Relaxed structures from a DFT study of the step O2 → O* + O* (O2 dissociates at its O-O bond) on bare Rh(111)

They can include metastable forms, forms that only their symmetry keeps from distorting, and reference structures, such as a clean host or a free molecule. Many lattices were held, and may come from another functional. Learned potentials proposed many of the starting structures, and made any amorphous part.

A slab (2 O and 64 Rh atoms), relaxed in r2SCAN+rVV10 with the first 32 atoms held:
66
Lattice="10.7142 0 0 -5.3571 9.2788 0 0 0 18" pbc="T T F"
Rh 0 1.546 4.75
Rh 2.679 1.546 4.75
Rh 5.357 1.546 4.75
Rh 8.036 1.546 4.75
Rh -1.339 3.866 4.75
Rh 1.339 3.866 4.75
Rh 4.018 3.866 4.75
Rh 6.696 3.866 4.75
Rh -2.679 6.186 4.75
Rh 0 6.186 4.75
Rh 2.679 6.186 4.75
Rh 5.357 6.186 4.75
Rh -4.018 8.506 4.75
Rh -1.339 8.506 4.75
Rh 1.339 8.506 4.75
Rh 4.018 8.506 4.75
Rh 1.339 0.773 6.937
Rh 4.018 0.773 6.937
Rh 6.696 0.773 6.937
Rh 9.375 0.773 6.937
Rh 0 3.093 6.937
Rh 2.679 3.093 6.937
Rh 5.357 3.093 6.937
Rh 8.036 3.093 6.937
Rh -1.339 5.413 6.937
Rh 1.339 5.413 6.937
Rh 4.018 5.413 6.937
Rh 6.696 5.413 6.937
Rh -2.679 7.732 6.937
Rh 0 7.732 6.937
Rh 2.679 7.732 6.937
Rh 5.357 7.732 6.937
Rh 2.681 0.003 9.082
Rh 5.348 0.002 9.085
Rh 8.031 0.004 9.09
Rh -1.343 2.327 9.087
Rh 1.35 2.321 9.109
Rh 4.013 2.334 9.109
Rh 6.677 2.319 9.109
Rh -0.002 4.639 9.093
Rh 2.681 4.645 9.085
Rh 5.351 4.642 9.085
Rh 8.032 4.642 9.09
Rh -1.343 6.976 9.111
Rh 1.343 6.956 9.109
Rh 4.012 6.957 9.084
Rh 6.684 6.957 9.111
Rh 5.356 9.278 9.091
Rh 0.011 1.545 11.25
Rh 8.016 1.546 11.248
Rh -2.686 6.197 11.25
Rh -4.079 8.479 11.247
Rh 4.009 8.569 11.248
Rh 2.646 1.575 11.337
Rh 5.375 1.566 11.337
Rh 1.287 3.843 11.252
Rh 6.737 3.834 11.25
Rh -1.345 3.874 11.253
Rh 4.014 3.906 11.329
Rh -0.003 6.195 11.253
Rh 5.385 6.196 11.349
Rh -1.339 8.483 11.347
Rh 1.386 8.479 11.252
Rh 2.644 6.208 11.35
O 3.999 0.788 12.542
O 4.005 5.456 12.564

A slab (2 O and 64 Rh atoms), relaxed in rev-vdW-DF2 with the first 32 atoms held:
66
Lattice="10.7142 0 0 -5.3571 9.2788 0 0 0 18" pbc="T T F"
Rh 0 1.546 4.75
Rh 2.679 1.546 4.75
Rh 5.357 1.546 4.75
Rh 8.036 1.546 4.75
Rh -1.339 3.866 4.75
Rh 1.339 3.866 4.75
Rh 4.018 3.866 4.75
Rh 6.696 3.866 4.75
Rh -2.679 6.186 4.75
Rh 0 6.186 4.75
Rh 2.679 6.186 4.75
Rh 5.357 6.186 4.75
Rh -4.018 8.506 4.75
Rh -1.339 8.506 4.75
Rh 1.339 8.506 4.75
Rh 4.018 8.506 4.75
Rh 1.339 0.773 6.937
Rh 4.018 0.773 6.937
Rh 6.696 0.773 6.937
Rh 9.375 0.773 6.937
Rh 0 3.093 6.937
Rh 2.679 3.093 6.937
Rh 5.357 3.093 6.937
Rh 8.036 3.093 6.937
Rh -1.339 5.413 6.937
Rh 1.339 5.413 6.937
Rh 4.018 5.413 6.937
Rh 6.696 5.413 6.937
Rh -2.679 7.732 6.937
Rh 0 7.732 6.937
Rh 2.679 7.732 6.937
Rh 5.357 7.732 6.937
Rh 2.679 0.002 9.096
Rh 5.349 0.002 9.097
Rh 8.031 0.003 9.1
Rh 10.712 0 9.101
Rh -1.343 2.325 9.1
Rh 1.349 2.32 9.119
Rh 4.013 2.333 9.121
Rh 6.678 2.319 9.121
Rh -0.003 4.639 9.103
Rh 2.679 4.644 9.099
Rh 5.351 4.643 9.098
Rh 8.031 4.642 9.101
Rh -1.343 6.975 9.123
Rh 1.343 6.956 9.119
Rh 4.013 6.958 9.099
Rh 6.683 6.956 9.122
Rh 0.01 1.545 11.267
Rh 8.019 1.547 11.267
Rh 5.371 1.563 11.349
Rh 1.294 3.845 11.27
Rh 6.734 3.837 11.269
Rh -1.343 3.872 11.27
Rh 4.014 3.903 11.341
Rh -2.684 6.195 11.267
Rh -0.001 6.194 11.27
Rh -4.07 8.482 11.266
Rh 1.382 8.482 11.27
Rh 4.011 8.563 11.267
Rh 2.653 1.57 11.351
Rh 2.651 6.205 11.363
Rh 5.38 6.195 11.359
Rh -1.339 8.488 11.358
O 4.001 0.786 12.585
O 4.007 5.451 12.601

A slab (2 O and 64 Rh atoms), relaxed in PBEsol with the first 32 atoms held:
66
Lattice="10.7142 0 0 -5.3571 9.2788 0 0 0 18" pbc="T T F"
Rh 0 1.546 4.75
Rh 2.679 1.546 4.75
Rh 5.357 1.546 4.75
Rh 8.036 1.546 4.75
Rh -1.339 3.866 4.75
Rh 1.339 3.866 4.75
Rh 4.018 3.866 4.75
Rh 6.696 3.866 4.75
Rh -2.679 6.186 4.75
Rh 0 6.186 4.75
Rh 2.679 6.186 4.75
Rh 5.357 6.186 4.75
Rh -4.018 8.506 4.75
Rh -1.339 8.506 4.75
Rh 1.339 8.506 4.75
Rh 4.018 8.506 4.75
Rh 1.339 0.773 6.937
Rh 4.018 0.773 6.937
Rh 6.696 0.773 6.937
Rh 9.375 0.773 6.937
Rh 0 3.093 6.937
Rh 2.679 3.093 6.937
Rh 5.357 3.093 6.937
Rh 8.036 3.093 6.937
Rh -1.339 5.413 6.937
Rh 1.339 5.413 6.937
Rh 4.018 5.413 6.937
Rh 6.696 5.413 6.937
Rh -2.679 7.732 6.937
Rh 0 7.732 6.937
Rh 2.679 7.732 6.937
Rh 5.357 7.732 6.937
Rh 2.678 0 9.065
Rh 5.35 0 9.067
Rh 8.03 0.004 9.071
Rh 1.349 2.318 9.088
Rh 4.013 2.335 9.087
Rh 6.678 2.317 9.088
Rh 9.371 2.325 9.072
Rh -0.003 4.638 9.074
Rh 2.679 4.643 9.068
Rh 5.353 4.641 9.068
Rh 8.032 4.642 9.073
Rh -1.342 6.975 9.091
Rh 1.344 6.954 9.088
Rh 4.013 6.959 9.066
Rh 6.683 6.955 9.09
Rh 5.354 9.278 9.073
Rh 0.012 1.543 11.209
Rh 8.015 1.544 11.208
Rh 1.291 3.841 11.21
Rh 6.737 3.834 11.209
Rh -1.343 3.872 11.213
Rh -2.685 6.196 11.208
Rh -0.002 6.194 11.211
Rh -4.074 8.479 11.206
Rh 1.385 8.477 11.211
Rh 4.009 8.564 11.208
Rh 2.658 1.568 11.288
Rh 5.365 1.559 11.286
Rh 4.015 3.907 11.281
Rh 2.654 6.201 11.297
Rh 5.376 6.191 11.295
Rh -1.339 8.493 11.294
O 4.002 0.784 12.502
O 4.007 5.451 12.518
